First-principles data

Q: What does r2SCAN give for interstitial oxygen (O(i)) diffusion in V (vanadium) (Im-3m) (at the top of the highest barrier on the 3D diffusion pathway, 4 V neighboring O) (remark: run without spin, though r2SCAN would give the crystal moments; rough, from a coarse k-mesh)?
A: The relaxation volume ΔV_rel is 8.4 Å^3.